Simulation summary

With a mean-field microkinetic model on r2SCAN+rVV10//rev-vdW-DF2 (worse than guessing on published processes), we obtain for the Ru(Me-amd)2(CO)₂/HCHO thermal ALD process for Ru on Ru(0001) (doses: 10 Pa for 2 s then 100 Pa for 10 s, with 5 s purges, Me-amd: N,N'-dimethylacetamidinate) (remark: this model missed its lab check; the model has no sink for the precursor's carbon, so any that stays limits growth; no growth of Ru, with solid C favoured; that may be false, as this functional puts deposition too far uphill) a net growth per cycle of ruthenium at a deposition temperature of 100 °C of 0.00 atoms/nm².